{"formula": "amorphous Si3N4 with 4.3 NH2 and 4.3 NH per nm²", "case": "tetraisopropoxohafnium adsorbed on a full inhibitor layer of acetic acid (bound by AcOH + NH2* → C2H3O2* + NH3; 4.3 per nm²), less one molecule per cell,, 1.16 nm² cell", "xc": "transition-state theory on rev-vdW-DF2//r2SCAN+rVV10", "remark": "not checked against measurements; crowded by its periodic images; one patch of a glass that a learned potential made; the slab has a lower form; with estimated vibrations", "E_a(molecular desorption, 250 °C) in the Arrhenius rate law [eV]": 1.10, "log10 k_des (k_des in s⁻¹) for desorption of the intact molecule at 150 °C": 10.2, "log10 k_des (k_des in s⁻¹) for desorption of the intact molecule at 250 °C": 12.7}